Formula, Case, Method, Remark, Segregation energy at the preferred site with respect to the substitutional position in bulk Ru (negative = exothermic) [eV]
Ni at the Σ7 (0001) twist GB in hcp Ru, A = 1.33 nm² per solute, RPBE, the same calculation in r2SCAN missed its lab check, -0.36